Computed values

Bi₄Se₂S₃Te (Cm) by revTPSS (remark: doubtful: it includes the strain energy of another functional's geometry) → E_form -0.32 eV atom⁻¹
intermetallic RuIrCo₃ (I4mm), (110)-oriented surface, 3.7 Å thin film by r2SCAN meta-GGA → magnetic moment 1.30 μ_B/atom
tantalum niobium arsenide TaNbAs₄ (Cm), (010)-oriented surface, 6.7 Å thin film by MACE-MPA-0 (machine-learned potential) → surface energy γ 1.55 J m-2
NaSnP (P63mc) by PET-MAD-S 1.6 (machine-learned potential) → E_form -0.41 eV atom⁻¹
BiSbSeTe₂ (P2₁/m), 2D form, 3L by HSE06@PBE → electron affinity (EA) 4.37 eV
Co4Pd3, (100) film, about 10 Å thick ({211} on the underlying cubic axes), with Ni for the outermost Pd by DFT (PBEsol) → magnetic moment 1.21 μ_B/atom
wurtzite MgO (P6₃mc), (11-20)-oriented surface, 5.0 Å thin film by HSE06 hybrid DFT → calculated lowest direct bandgap 4.196 eV [measured: bulk MgO (rock-salt, Fm-3m): band gap = 7.8 eV (approximate)]
ZrO2 (Ccce), F substituting for O, under -3.6% of biaxial strain in the (110) plane, 1 in 16 by DFT (PBE) → cell length a 4.939 Å, b-axis length 5.219 Å, c-axis lattice parameter 5.090 Å, mean distance between the dopant and its 10 nearest neighbours 2.420 Å, volume change per atom 0.849 %
lanthanum yttrium aluminum oxide LaY₂AlO₆ (Cmc2₁) by r2SCAN meta-GGA → electron effective mass m* 0.57 m0
strontium bismuth oxide SrBi₂O₆ (P-31m), (11-20)-oriented surface, 5.6 Å thin film by DFT-LDA → calculated lowest direct bandgap 0.793 eV
gallium aluminum arsenide Ga₅Al₂As₇ (Cm), substitutional Zn on the Ga site (site 2 of 5), 1-in-15 replacement by PET-MAD-S 1.6+D3(BJ) (machine-learned potential) → substitutional energy 0.56 eV
zincblende SnGe by rev-vdW-DF2 (remark: doubtful) → density of states N(E) averaged over approximately E_F ± 0.2 eV 0.069 states/eV per atom